First-principles data

YScGaN3 (Imm2), at 5 GPa / PBEsol / lattice parameter a 3.172 Å / length of lattice vector b 4.619 Å / c lattice constant 9.416 Å / ρ 5.912 g cm⁻³ / average nearest-neighbor distance 2.178 Å / shortest center-to-vertex distance in the Sc coordination polyhedron 2.165 Å
ScAlN2 (P3m1) / r2SCAN / lowest zone-center optical phonon frequency (negative if imaginary) 212.6 cm^-1 / average high-frequency dielectric constant 5.393 / long-wavelength index of refraction (isotropic average) 2.322 / optical birefringence (extraordinary minus ordinary) -0.014
AlGaP$_{2}$ (P3m1) / PET-MAD-S 1.6 (machine-learned potential) / atomic volume 20.4 A^3/atom
NbNa$_{3}$O$_{8}$ (I$\bar{4}$2m) / r2SCAN (remark: doubtful: it includes the strain energy of another functional's geometry) / ΔE$_{f}$ -1.50 eV/atom
SnGe (Imm2) / GFN1-xTB (tight binding) / atomic volume 28.4 A^3/atom
Sn$_{4}$Cu$_{3}$Au (C2) / PET-MAD-S 1.6 (machine-learned potential) / atomic volume 19.8 A^3/atom
chalcopyrite ZnSiAs2 (I-42d) / HSE06 / theoretical E$_{g}$ 1.79 eV [measured: band gap = 1.74 eV (chalcopyrite, 300 K)]
Sr3NiVO7 (I4mm) / PBE+U / lattice parameter a 3.846 Å / c lattice constant 21.06 Å
HgCaOS (P6$_{3}$mc), -0.8% biaxial strain in the (0001) plane / r2SCAN / relative change in the (0001) interplanar spacing 0.751 %
Li$_{4}$TiO$_{4}$ (lithium orthotitanate) (Cmcm) / LDA / theoretical smallest direct gap 4.639 eV
AlInN$_{2}$ (Cm), Cm order with 54% unlike pairs / PBE (remark: doubtful: it includes the strain energy of another functional's geometry) / ΔE$_{f}$ -0.55 eV/atom
SnGe9 (R3m) / SevenNet-0 (machine-learned potential) (remark: without LO-TO splitting) / top zone-centre optical mode 204 cm^-1
Cu (copper) (Fm$\bar{3}$m) / PBE+D3(BJ) / C$_{44}$ 96.40 GPa / VRH Poisson's ratio 0.335 / longitudinal wave speed c$_{L}$ in a polycrystal 5.158 km/s / transverse sound velocity v$_{t}$ of the polycrystalline aggregate 2.569 km/s / Debye characteristic temperature from elastic data 381.1 K [measured: C44 = 75.4 GPa (single crystal, 298 K, adiabatic), Poisson's ratio = 0.33 (polycrystal, cast), longitudinal speed of sound = 4.76 km/s (293 K, ultrasonic), transverse speed of sound = 2.26 km/s (polycrystal, 293 K), Debye temperature = 315 K (3-layer polytype, calorimetric, fitted where Cm = half of 3R)]
L12 Al$_{3}$Li, -0.75% uniaxial strain along [111] / PBEsol / average DOS within approximately ±0.2 eV of the Fermi level 0.316 states/eV per atom / ⟨v$_{F}$⟩ 11.91 10⁵ m/s / E(ε) − E(0) 0.267 meV/atom / applied uniaxial stress (σ > 0 for tension) -0.803 GPa
TaNbO5 (Pm), +2% biaxial strain in the (001) plane / PBEsol (remark: doubtful) / conduction-band effective mass 0.43 m_0
NiIrTi$_{2}$Si$_{2}$ (Pmn2$_{1}$), +1.5% biaxial strain in the (100) plane / CHGNet 0.3.0 (machine-learned potential) / atomic volume 14.1 A^3/atom